{"formula": "ZnO", "sg": "P63mc", "case": "wurtzite structure, in shear on (10-10) along [0001], other stresses relaxed", "xc": "RPBE", "shear stress based on instantaneous area at a shear strain γ of 21% [GPa]": 7.75, "shear stress based on instantaneous area at a shear strain γ of 24.5% [GPa]": 8.97, "shear stress based on instantaneous area at a shear strain γ of 28% [GPa]": 10.1}
{"formula": "AlN", "sg": "P63mc, No. 186", "case": "ordered Ga-for-Al substitution (1 per 4 Al sites), wurtzite-type, uncharged Al3GaN4 cell with P3m1 symmetry, Ga ordered into full (0001) monolayers, shear plane (10-10), shear direction [-12-10], stress-free in all other components", "xc": "DFT-PBEsol", "shear stress based on instantaneous area at a shear strain γ of 21% [GPa]": 17.4, "shear stress based on instantaneous area at a shear strain γ of 23.3% [GPa]": 17.6, "shear stress based on instantaneous area at a shear strain γ of 24.5% [GPa]": 17.6, "shear stress based on instantaneous area at a shear strain γ of 26.2% [GPa]": 17.2, "shear stress based on instantaneous area at a shear strain γ of 28% [GPa]": 16.4}
{"formula": "Ge", "sg": "Fd-3m, No. 227", "case": "ordered Mg-for-Ge substitution (1 per 16 Ge sites), neutral Ge15Mg supercell, space group F-43m, (111)[11-2] shear, all other stress components relaxed", "xc": "DFT-r2SCAN", "shear stress based on instantaneous area at a shear strain γ of 1.4% [GPa]": 0.36, "shear stress based on instantaneous area at a shear strain γ of 3.5% [GPa]": 0.87, "shear stress based on instantaneous area at a shear strain γ of 7% [GPa]": 1.74, "shear stress based on instantaneous area at a shear strain γ of 10.5% [GPa]": 2.59, "shear stress based on instantaneous area at a shear strain γ of 14% [GPa]": 3.34, "shear stress based on instantaneous area at a shear strain γ of 17.5% [GPa]": 3.97}
{"formula": "Nb", "sg": "Im-3m", "case": "in shear on (112) along [-1-11], other stresses relaxed", "xc": "DFT-PBEsol", "shear stress based on instantaneous area at a shear strain γ of 14% [GPa]": 5.56, "shear stress based on instantaneous area at a shear strain γ of 17.5% [GPa]": 6.65, "shear stress based on instantaneous area at a shear strain γ of 19.2% [GPa]": 6.94, "shear stress based on instantaneous area at a shear strain γ of 21% [GPa]": 7.01, "shear stress based on instantaneous area at a shear strain γ of 22.8% [GPa]": 6.78, "shear stress based on instantaneous area at a shear strain γ of 24.5% [GPa]": 6.24}